DFT results

With SevenNet-0 (machine-learned potential), we obtain for Rb2KIrO6 [Fm-3m] (remark: without LO-TO splitting) a highest zone-center phonon frequency of 713 cm-1.